Q: What does HSE06-D3(BJ)//r2SCAN+rVV10 with a CCSD(T) cluster correction give for the reaction O-H* + SiCl4 + NH3 → O-SiCl3* + NH3·HCl (first ligand exchange) on α-cristobalite SiO2(101) with 4.9 single silanols per nm² (1.63 nm² cell) (remark: not checked against measurements)?
A: The co-adsorption energy of both molecules before reaction (negative if bound) is -1.15 eV and the reaction energy (from the separated reactants to the adsorbed products, before desorption) is -2.15 eV.